SCAN+rVV10 predicts that monoclinic GdVO4 [P2/c] (in the unit cell of GdTaO4) has a largest atomic spin magnetic moment of 6.828 Bohr magnetons. WC predicts that orthorhombic CrRuP [Pnma] (P = 7.5 GPa) has a largest atomic spin magnetic moment of 2.551 Bohr magnetons.